DFT results

| formula | space group | functional | remark | harmonic average of the effective mass of holes over crystal directions [m_e] |
|---|---|---|---|---|
| Cs2N2TeZn3 | P6/mmm | DFT-PBEsol | doubtful | 0.646 |